| crystal | space group | theory | remark | result |
|---|---|---|---|---|
| monoclinic TiMo₅ | C2/m | DFT (r2SCAN) | - | shear modulus 102 GPa; Young's modulus 270 GPa |
| Fm-3m Al(111) on Cmcm Al2TiO5(011) | - | r2SCAN+rVV10 | - | shortest distance across 1.83 Å; interface dipole 0.525 eV |
| Os on BP(110) | - | DFT (r2SCAN) | - | interface energy 2.53 J/m² |
| P63/mmc V2AlC(0001) on P4/mbm Hf3Ge2(100) | - | r2SCAN+rVV10 | - | work of separation 3.82 J/m²; shortest distance across 2.29 Å; contact potential 1.51 eV |
| bilayer Mg₃Si₂O₅(OH)₄ | - | r2SCAN+rVV10 | - | gap between the layers' outermost nuclei 2.11 Å |
| R-3 MgPSe3(0001) on P-3m1 ZrSe2(0001) | - | r2SCAN+rVV10 with HSE06 band edges | - | valence offset (film less substrate) -0.842 eV; conduction offset (film less substrate) 1.31 eV |
| Zn₀.₈₇₅Mg₀.₁₂₅S₀.₁₂₅Te₀.₈₇₅–Cd₀.₈₁₂₅Mg₀.₁₈₇₅S₀.₁₈₇₅Se₀.₈₁₂₅ heterointerface, (001) orientation, at the in-plane lattice constant of ZnTe | - | HSE06 + SOC | - | electron barrier from the first layer into the second -1.01 eV; hole barrier from the first layer into the second 0.874 eV; calculated first layer's gap 1.95 eV; calculated second layer's gap 1.81 eV |
| rhombohedral Sc₆SeO₁₂ | R-3 | DFT (r2SCAN) | - | shear modulus 87 GPa; Young's modulus 225 GPa |
| film of Ag₂SO₄(001) [Fddd] on Ba₂ZrO₄(001) [I4/mmm] | - | r2SCAN+rVV10 | - | work of separation 0.757 J/m²; shortest distance across 2.10 Å; interface dipole 1.84 eV |
| film of LaCu₂(10-11) [P6/mmm] on SnSe(010) [Cmcm] | - | r2SCAN+rVV10 | - | shortest distance across 2.45 Å; interface dipole -0.586 eV |
| Pd(111)/Nb₂O₅(110) stack | - | r2SCAN+rVV10 | - | spacing 2.00 Å |
| film of HfSe₃(001) [P2₁/m] on MgS(100) [Fm-3m] | - | r2SCAN+rVV10 | - | work of separation 0.355 J/m²; shortest distance across 3.21 Å; interface dipole -0.475 eV |
| Al(111) [Fm-3m]/InI(010) [Cmcm] interface | - | r2SCAN+rVV10 with HSE06 band edges | this method failed a lab check: a barrier's change between two metals on one substrate | electron barrier 0.607 eV; hole barrier 0.809 eV |
| film of BaNiO₃(11-20) [P6₃/mmc] on AlN(10-10) [P6₃mc], lattice match 2 | - | r2SCAN+rVV10 | - | work of separation 1.73 J/m²; shortest distance across 1.50 Å; interface dipole -0.181 eV |
| Immm RbO(001) on P42/mnm TiO2(110), fit 3 | - | r2SCAN+rVV10 | - | work of separation 0.574 J/m²; shortest distance across 2.87 Å; interface dipole -3.89 eV |
| film of SmRh(100) [Pm-3m] on Bi₂MgO₆(100) [P4₂/mnm], lattice match 2 | - | r2SCAN+rVV10 | this method failed a lab check: work of separation | work of separation 6.16 J/m² |
| film of Mg(10-10) [P6₃/mmc] on 4H SiC(10-10), lattice match 3 | - | r2SCAN+rVV10 | - | shortest distance across 2.26 Å; interface dipole -0.920 eV |
| V-phase Sc₂AlSi₂ | - | DFT (r2SCAN) | - | bulk modulus 108 GPa |
| film of YSi₂(001) [I4₁/amd] on TaN(100) [Fm-3m] | - | r2SCAN+rVV10 | - | work of separation 1.85 J/m²; shortest distance across 2.32 Å; contact potential 1.43 eV |
| Rh(111) contact to 1L MoTe₂ | - | r2SCAN+rVV10 with HSE06 band edges | this method failed a lab check: a barrier's change between two contacts, against spectra | electron barrier 0.802 eV; hole barrier 0.574 eV |
| In₀.₄₃₇₅Ga₀.₅₆₂₅As₀.₃₁₂₅P₀.₆₈₇₅–In₀.₄₃₇₅Ga₀.₅₆₂₅P heterointerface, (001) orientation, at the in-plane lattice constant of GaAs | - | HSE06 + SOC | - | electron barrier from the first layer into the second 0.157 eV; hole barrier from the first layer into the second 0.233 eV; calculated first layer's gap 1.57 eV; calculated second layer's gap 1.95 eV |
| MnPt/amorphous HfO₂ | - | r2SCAN with HSE06 band edges | a learned potential made the glass; doubtful | hole barrier 3.29 eV |
| film of Dy(0001) [P6₃/mmc] on BiPO₄(10-10) [P3₁21] | - | r2SCAN+rVV10 | - | shortest distance across 2.18 Å |
| film of VN(100) [Fm-3m] on IrP₃(100) [Im-3] | - | r2SCAN+rVV10 | this method failed a lab check: work of separation | work of separation 1.33 J/m² |